DFT results

When V2MoS6 (P-6m2) is calculated with r2SCAN+rVV10, the DOS near EF (about ±0.2 eV) is 0.145 states/eV per atom, the degree of spin polarisation around EF is -74.56 % and the maximum local spin moment is 1.019 μ_B.